{"formula": "cubic lanthanum sesquioxide", "sg": "Ia-3", "case": "(111) biaxial strain, ε∥ = +2.4%, ε⊥ = 0", "experimental value": "La2O3 (C-form, Ia-3): optical gap 5.6 eV (film, onset of strong absorption, UV absorption edge)", "xc": "HSE06@PBE", "computed band gap [eV]": 5.1}